{"formula": "bare θ-TaN(0001), ending in Ta", "case": "O atom (in C2H5O; bonded to C, and to 3 Ta of the surface) of reacted EtOH (split into C2H5O (on Ta) and H (on Ta)), areal coverage of 1.12 per square nanometer", "xc": "r2SCAN ΔSCF on r2SCAN+rVV10 geometries", "remark": "its lab check passed, but had no case like this; the surface is metastable, as it has a lower form; other products may be lower", "core-level O 1s binding energy (from the Fermi level, calibrated to one measured line) [eV]": 532.48}
{"formula": "H2O adsorbed on bare 4H-SiC(11-20)", "case": "coverage 0.93 per nm², reacted: split into OH (on Si) and H (on C), 1 O-H bond opened", "xc": "r2SCAN+rVV10", "nonlocal dispersion term of the adsorption energy [eV]": -0.12}
{"formula": "clean (110)-oriented InP surface", "case": "F atom (in F3S, which has no bond to the surface; bonded to S; F-S 1.58 Å; one of 2 alike) of reacted SF6 (split into F3S (with no bond to the surface), 2 × F (on In) and F (on P)), areal coverage of 0.68 per square nanometer", "xc": "r2SCAN on r2SCAN+rVV10 geometries", "remark": "other products may be lower", "Bader charge of F (ground state) [e]": -0.66}
{"formula": "zincblende ZnS with 33.3% Cd cation substitution", "case": "zero stress, one Zn32Cd16S48 special quasirandom structure (SQS)", "xc": "r²SCAN", "remark": "not checked against measurements", "lattice constant a [Å]": 5.548}
{"formula": "a-In–Ga–Zn–O with cation ratio In:Ga:Zn = 5:1:6", "case": "Zn atom (bonded to 4 O; 3.18 Å from the defect) at interstitial H (charge +1; as a hydroxyl; nearest metals In at 2.5 Å, In at 2.6 Å, In at 2.7 Å, Ga at 2.7 Å and Zn at 3.0 Å)", "xc": "LAK on r2SCAN geometries", "remark": "such values missed their lab check; a learned potential made the glass", "quadrupole coupling C_Q of ⁶⁷Zn [MHz]": -18.4}
{"formula": "Cl on O's site in amorphous In-Ga oxide (In:Ga = 3:1)", "case": "at an O site originally bonded to Ga at 1.84 Å, Ga at 1.88 Å, In at 2.18 Å", "xc": "HSE", "remark": "a learned potential made the glass; not checked against measurements; one site in one model", "Fermi level, counted upwards from the conduction band minimum, at which the ion takes two electrons and parts into a neutral O vacancy and a distant ion (charge +1) [eV]": 0.68}
{"formula": "(Na, In)-codoped ZnO in the rocksalt structure (16.7% and 16.7% of cation sites, respectively)", "case": "zero stress, one Zn32Na8In8O48 special quasirandom structure (SQS)", "xc": "r²SCAN", "remark": "the same calculation in r2SCAN+rVV10 missed its lab check", "energy relative to the wurtzite phase [meV per formula unit]": -3.9}
{"formula": "Zn atom dissolved interstitially in amorphous Si2N2O", "case": "charge state 0, ground-state site in each structural model, averaged over models", "xc": "r²SCAN", "remark": "this method missed its lab check; a learned potential made the glass; the guest binds to a flaw of the glass in some cells", "distance from Zn to its nearest atom [Å]": 2.14}
{"formula": "Hf-doped wurtzite Al0.75Sc0.25N with Hf on 6.25% of cation sites and charge-compensating vacancies on 2.08% of cation sites", "case": "(0001)-oriented film at -2% epitaxial strain, biaxial, one Al32Sc12Hf3N48 special quasirandom structure, uniform switching through the hexagonal layered (h-BN-type) phase", "xc": "r2SCAN+rVV10", "remark": "not checked against measurements", "switching barrier [meV per formula unit]": 320.1, "energy of the reversed state relative to the start, with the dopants left in place [meV per formula unit]": 9.7, "spontaneous polarization (half the charge switched along c) [μC/cm²]": 115.1}
{"formula": "polar orthorhombic (Pca21) Hf0.75Zr0.25O2 with Si on 3.12% of the cation sites", "case": "stress-free, one quasi-random Hf23Zr8SiO64 cell, single domain, axis 1 the long one and 3 along the polarization as counted from fluorite", "xc": "DFT-LDA", "remark": "not checked against measurements", "piezoelectric constant e33 [C/m²]": -1.65, "piezoelectric constant e31 [C/m²]": -1.67, "piezoelectric constant e32 [C/m²]": -1.55, "piezoelectric constant e15 [C/m²]": -0.31, "piezoelectric constant e24 [C/m²]": 0.79}
{"formula": "CHCHNH/Ni2Al3(10-11) (Al-terminated)", "xc": "rev-vdW-DF2", "net Bader charge on the adsorbate [e]": -1.58, "work function change on adsorption (one adsorbate per 1.21 nm²) [eV]": -0.33, "highest harmonic wavenumber of the adsorbate [cm-1]": 3428}
{"formula": "amorphous In-Ga-Zn oxide (In:Ga:Zn = 3:1:2)", "case": "Ga atom (bonded to 4 O; 3.89 Å from the defect) at an O vacancy holding two H (charge +2; as one H on metal and a hydroxyl; the missing O was bonded to 4 In; nearest metals In at 2.1 Å, In at 2.3 Å, In at 2.3 Å, In at 2.6 Å and Ga at 3.5 Å)", "xc": "HSE06 on r2SCAN geometries", "remark": "such values missed their lab check; a learned potential made the glass", "quadrupole coupling C_Q of ⁷¹Ga [MHz]": 12.0}
{"formula": "amorphous indium-zinc oxide (1:1 In:Zn)", "case": "In atom (bonded to 5 O; to 6 O without the defect; 2.68 Å from the defect) at an O vacancy (charge +2; the missing O was bonded to 3 In and 1 Zn; nearest metals Zn at 1.8 Å, In at 2.5 Å, In at 2.7 Å, In at 2.7 Å and Zn at 3.0 Å)", "xc": "LAK on r2SCAN geometries", "remark": "such values missed their lab check, which had only other elements; a learned potential made the glass; includes a lasting rearrangement of the glass", "quadrupole coupling C_Q of ¹¹⁵In [MHz]": -189}
{"formula": "a-In–Ga–Zn–O with cation ratio In:Ga:Zn = 1:3:2", "case": "O atom (of a hydroxyl; neighbours Zn at 1.94 Å (which has 5 O), In at 2.13 Å (4 O); H at 0.977 Å; 0.98 Å from the defect) at interstitial H (charge -1; as a hydroxyl; nearest metals Zn at 2.3 Å, Zn at 2.4 Å, Ga at 2.6 Å, In at 2.6 Å and In at 3.0 Å)", "xc": "r²SCAN", "remark": "such values missed their lab check; a learned potential made the glass; metals trap two of the electrons, and in HSE06 such forms are almost never as stable as charge +1", "quadrupole coupling C_Q of ¹⁷O [MHz]": 6.17, "field-gradient asymmetry η": 0.64}
{"formula": "p(2×2)-O on Ru(0001) at a quarter monolayer in hcp hollows", "case": "band of the antisymmetric deformation of CH3 bonded to Al and Ru (the lower in wavenumber of 2 such; one mode per cell) at the reacting site after the step AlMe3 → AlMe2* + Me*, cell covering 1.0 square nanometres", "xc": "GGA-PBEsol", "remark": "such values missed their lab check in r2SCAN+rVV10; the product may have lower forms", "harmonic wavenumber [cm-1]": 1277}
{"formula": "the aqueous cleavage of the Si-Ge bond of Si(GeH3)(SiH3)(OH)-GeH3 (a cluster model of SiGe) by OH⁻", "case": "3 further explicit waters, etchant at 1 mol/L, associative path", "xc": "r2SCAN-D4/SMD//B3LYP-D4", "remark": "this method missed its lab check; no saddle was found, so a constrained structure stands in for it", "Gibbs energy of the second transition state relative to the separated reactants (Si-Ge breaks, 25 °C) [kJ/mol]": 17.1}